First-principles data

According to PBEsol at r2SCAN's lattice, sulfur replacing antimony in zinc blende GaSb (+1 charge state, Td symmetry) has an average S–Ga bond length (4 bonds of the defect S, 64-site supercell, single k-point) of 2.549 angstrom.